Calculated properties

formula & theory & remark & adsorption energy from the free atom (negative if bound) [eV] \\
\hline
single adatom of Ru on Cu(100) with one quarter of its top-layer sites taken by Pt & RPBE & the same calculation in r2SCAN+rVV10 missed its lab check on metal adatoms; the adatom is metastable, as it's lower once it enters or rearranges the surface; the added element's arrangement is assumed & -3.337 \\